Computed values

* RuIr$_{3}$O$_{8}$ [C2/m]: GGA-PBE electronic density of states near the Fermi level (within about 0.4 eV) 0.483 states/eV per atom
* K4Na4O2I3Cl [Amm2]: r²SCAN average electron effective mass 0.37 m_0
* TaNbP$_{2}$(010) surface [Imm2], t$_{film}$ = 6.7 Å: HSE calculated band-gap energy 0.00 eV
* In$_{6}$P$_{2}$As$_{3}$Sb [Cm]: r²SCAN (remark: doubtful: the gap is so narrow that the bands may be inverted) harmonic mean of the directional hole effective masses 0.063 m_0
* PtPdSe2S2 [Pc]: rev-vdW-DF2 (remark: without LO-TO splitting) top zone-centre optical mode 358 cm⁻¹
* SnBiSbTe4 [R3m]: rVV10 average volume per atom 34.8 Å3/atom
* cotunnite-type calcium dihydride, $\mathrm{v_{Ca}}$[0], supercell size: 24 atoms, chemical potential limit: Ca-rich: GGA-PBEsol (remark: doubtful: it includes the strain energy of another functional's geometry) E$_{form}$ 3.86 eV
* CuAu-ordered Ga$_{2}$AsSb [P$\bar{4}$m2], $\mathrm{Ge_{As}}$, 1 out of 8: GGA-PBEsol lattice constant a 4.168 Å, unit-cell parameter c 5.917 Å, mean dopant–neighbour distance over the 4 closest atoms 2.458 Å, relative change in mean atomic volume -0.194 %